compound & symmetry & case & method & remark & result \\
\hline
TaTi2CN2 & P3m1, No. 156 & - & GGA-PBE & - & atomic volume 10.5 A^3/atom \\
In2AlN3 & Cmc21, No. 36 & +1% biaxial strain in the (001) plane & SevenNet-0 (machine-learned potential) & - & atomic volume 14.2 A^3/atom \\
BaCoNiAs2 & I-4m2, No. 119 & - & GGA-PBEsol & doubtful & largest atomic spin magnetic moment 0.501 μB \\
Mg2Cd2SSeTe2 & Pmm2 & - & PET-OMat-S (machine-learned potential) & without LO-TO splitting & top zone-centre optical mode 291 cm⁻¹ \\